## α-cristobalite SiO2(101) with 2.4 OSiMe3 and 2.4 OH per nm², O atom (in C4H8O; bonded to C, and to Si of the surface) of reacted butanal (turned into C5H11O (with CH3 from the slab, on Si)), coverage 0.61 per nm²
r²SCAN ΔSCF on r²SCAN+rVV10 geometries results
remark: its lab check passed, but had no case like this; one of several forms of this termination; other products may be lower
core-level O 1s binding energy (from the vacuum level of the adsorbate-free surface, calibrated to one measured line): 536.49 eV
core-level O 1s binding-energy shift (relative to the substrate's own line): -0.77 eV
initial-state part of the O 1s shift (relative to the substrate's own line): -0.56 eV
final-state (screening) part of the O 1s shift (relative to the substrate's own line): -0.21 eV